Calculated properties

Formula  Symmetry  Method  Conduction-band effective mass [m₀]
GaFeF₅  Immm, No. 71  r²SCAN+U  0.51